With r2SCAN+rVV10, we obtain for the reaction Al-O + H2 → Al-H + H-O of one molecule with one Al-O bond in glassy LaAlO<sub>3</sub> (at one 1.78 Å bond picked for a low transition state, with the attacked Al bonded to 4 O, and the leaving O to 3 Al and 1 La at angles of 91°, 92° and 175° to the bond, at the transition state) (remark: a learned potential made the glass; the attacked bond doesn't fully break) a net Bader charge of the aluminum atom under attack of 2.47 e, a Bader charge q(O) of the leaving atom of -1.52 e, a Bader charge q of the attacking H from the incoming molecule of -0.54 e and a Bader charge on the transferred H atom of 0.40 e.